Simulation summary

SrLiSb (space group No. 62)
functional: the study of doping limits (r2SCAN+rVV10, against HSE06's band edges)
p-type Fermi-level pinning energy above the valence-band maximum: -0.99 eV
n-type doping limit below the CBM: -0.41 eV

GeO2 (space group I-43m)
functional: the study of doping limits (r2SCAN, against HSE06's band edges)
p-type Fermi-level pinning energy above the valence-band maximum: 1.09 eV

Sn2Zn3Cs2S8 (space group No. 5)
functional: the study of doping limits (r2SCAN, against HSE06's band edges)
p-type Fermi-level pinning energy above the valence-band maximum: 1.03 eV
n-type doping limit below the CBM: 1.29 eV
lesser of the p-type doping limit above EV and the n-type doping limit below EC: 1.03 eV

chalcopyrite BeSiAs2
functional: the study of doping limits (r2SCAN, against HSE06's band edges)
p-type Fermi-level pinning energy above the valence-band maximum: -0.37 eV
n-type doping limit below the CBM: 0.17 eV